Σ3 (110)/(114)[1-10] asymmetric tilt grain boundary in rock-salt TiN / LAK + Landauer transport (remark: the same calculation in r2SCAN missed its lab check on pure metals' clean boundaries) / resistance–area product (RA): 1.50 fΩ m² / mean probability of electron backscattering into the (110) grain for incidence from that grain: 65.7 % / mean probability of electron backscattering into the (114) grain for incidence from that grain: 64.0 % / area-normalised Landauer conductance, G/A: 0.4336 ×10¹⁵ S/m²
heterostructure with two bcc Mo(110) leads separated by an hcp Ru(0001) spacer 2 atomic layers thick, bottom-up layer order, 14:15:14 surface meshes in the common cell, largest strain 1.8%, in-plane misorientation of close-packed rows 11° between layers 1 and 2 and 11° between layers 2 and 3 / PBEsol + Landauer transport (remark: the same calculation in r2SCAN missed its lab check on sharp joins of pure metals; an idealized interface; a layer is distorted or partly rebuilt) / resistance–area product (RA): 1.08 fΩ m² / mean probability of electron backscattering at the interface: 56.8 % / area-normalised Landauer conductance, G/A: 0.5235 ×10¹⁵ S/m²
Σ11 (332)[1-10] symmetric tilt grain boundary in CsCl-type RhAl / LAK + Landauer transport (remark: the same calculation in r2SCAN missed its lab check on pure metals' clean boundaries) / resistance–area product (RA): 3.80 fΩ m² / mean probability of electron backscattering at the interface: 60.7 % / area-normalised Landauer conductance, G/A: 0.1598 ×10¹⁵ S/m²
the fcc Ir(111) / 3.5 N atoms per nm² / fcc Ir(111) junction, listed from the bottom up, close-packed rows parallel, the two leads aligned / LAK + Landauer transport (remark: the same calculation in r2SCAN missed its lab check on sharp joins of pure metals; an idealized interface) / resistance–area product (RA): 0.278 fΩ m² / mean probability of electron backscattering at the interface: 34.0 % / area-normalised Landauer conductance, G/A: 1.227 ×10¹⁵ S/m²